## Ga_As near the interface of Al2O3 on GaAs(001) with As termination, 9.4 Å into the GaAs from interface 2, the lower As-terminated (001) face of GaAs against Al2O3, at a site bonded to 4 Ga
HSE06 hybrid DFT results
remark: one site in one model; this method missed its lab check
isotropic Ga-69 hyperfine coupling of the atom with the most spin (charge state +1): -98.8 MHz

## substitutional Ga on the As site near the interface of Al2O3 on cation-terminated In0.5Ga0.5As(001), d = 8.0 Å from interface 1 on the In0.5Ga0.5As side, upper In0.5Ga0.5As (001) face with cation termination contacting Al2O3, 2×Ga + 2×In coordination
HSE06 hybrid DFT results
remark: one site in one model; this method missed its lab check
isotropic Ga-69 hyperfine coupling of the atom with the most spin (charge state -1): -4.8 MHz

## V_As near the In0.5Al0.5As/In0.5Ga0.5As(001) interface, with the In0.5Al0.5As pseudomorphic, at a depth of 6.6 Å in the In0.5Ga0.5As from interface 1, with 2 Ga + 2 In as nearest neighbors
HSE06 hybrid DFT results
remark: one site in one model; this method missed its lab check
isotropic Ga-69 hyperfine coupling of the atom with the most spin (charge state -2): 796.9 MHz

## interstitial hydrogen near the interfaces of SiO2 with the two polar faces of Al0.25Ga0.75N, 2.4 Å into the amorphous SiO2 from interface 1, the metal face, (0001), of Al0.25Ga0.75N against SiO2, bonded to 1 O at charge +1, bonded to 1 Al + 1 Si at charge -1
HSE06 hybrid DFT results
remark: one site in one model; the H stays a proton, with its electrons on the stack's own atoms; this method missed its lab check
isotropic Ga-69 hyperfine coupling of the atom with the most spin (charge state 0): 4079.1 MHz